First-principles data

At the DFT (r2SCAN) level, Mg2In3Sn3 (space group Pmmm) shows a density of states at the Fermi level of 0.41 per eV per atom.
At the hybrid DFT (HSE06) level, NiVO4 (space group C2/m) shows a calculated energy gap of 1.13 eV.
According to r2SCAN+U+rVV10, CsCuMnCl5 (space group C2/c) has an electron effective mass m* of 1.90 m_0.
At the DFT (r2SCAN) level, Sc5Al3 (space group P4/mmm) shows a volume scaling exponent of the magnetic moment of 3.92 and a bulk modulus under hydrostatic loading of 72.7 GPa.
At the r2SCAN+U+rVV10 level, CsCrBr3 (space group C2/c) shows a ⟨μ_spin(Cr)⟩ including induced moments of 4 Bohr magnetons.
At the r2SCAN+rVV10 level, Ra2MgAs2 (space group Ibam) shows an electron density-of-states effective mass of 0.45 m_0, a NC (300 K) of 7.5e+18 per cm³, an energy of the next conduction band above the lowest one of 0.19 eV, an effective hole mass of 0.50 m_0, a m*_DOS,h of 0.61 m_0 and a valence band effective density of states Nv at room temperature of 1.2e+19 per cm³.
According to DFT (r2SCAN), RuIrGaSi (space group F-43m) has a bulk modulus B of 262 GPa.
According to DFT (r2SCAN), BaIr2GaP (space group I4mm) has an abs. cross section per particle volume (small sphere in water, 400–700 nm) of 17 μm²/μm³ and an abs. cross section per particle volume (small sphere in water, 700–1350 nm) of 5.4 μm²/μm³.